## Y₃Ru₂In intermetallic in Cmcm, (0 1 0) surface
r2SCAN+rVV10 results
electron work function: 3.9 eV

## Y3RuTe2 in C2/m
r²SCAN results
net spin moment: 0.0 Bohr magnetons per atom